[r2SCAN+rVV10] ordered RbLa₃Sn₀.₅Ge₀.₅Te₃ (Fm3̄m): B_0 = 48 GPa
[hybrid DFT (HSE06)] MgRu₂O₆ (P4₂/mnm): calculated band gap = 1.37 eV
[DFT (r2SCAN)] Ca₃Ag₄Si₃ (P4/mmm): calculated band gap = 0.00 eV
[DFT (r2SCAN)] TeO3 (C2): calculated density = 5.66 g/cm3, energy relative to the most stable decomposition products = 302 meV atom⁻¹, crystal binding energy relative to isolated atoms = 3.33 eV atom⁻¹; vs expt.: TeO3 (α): density = 5.07 g/cm³
[DFT (r2SCAN)] ZnV₃O₄(112) surface (Pm3̄m): surface formation energy = 1.39 J/m^2
[r2SCAN+U] SrCaCrTiO₆ (Pc): calculated minimum direct band gap = 0.82 eV
[DFT (r2SCAN)] Zn₂TiMoN₄ (P6₃/mmc): formation enthalpy = -0.68 eV atom⁻¹
[r2SCANh] Li₇P₃S₁₁ (P1̄): formation enthalpy = -0.99 eV atom⁻¹